First-principles data

Formula  Space group  System  Method  Remark  Magnetic moment [μB/atom]
Ti<sub>5</sub>VAlC<sub>3</sub>  R3m, #160  +1% strain applied along the [0001] axis  PBEsol  -  0.04
NiFeCo<sub>6</sub>  Cmmm, #65  -  PBEsol  -  1.60
Sr<sub>3</sub>Au<sub>2</sub>Fe<sub>2</sub>O<sub>5</sub>Se<sub>2</sub>  I4/mmm, #139  -  LDA  -  0.52
TbPtC<sub>2</sub>  Amm2, #38  +2% strain applied along the [100] axis  HSE12s  -  1.54
FePd3Au  Cmcm  -  TM  -  0.82
FeCoB<sub>2</sub>  Amm2, #38  -  AM05  -  0.18
Zr5Cr  Cmmm  -  r2SCAN  -  0.30
MnGe3SSe3  Cm  -  TPSSh  not the ground state  0.62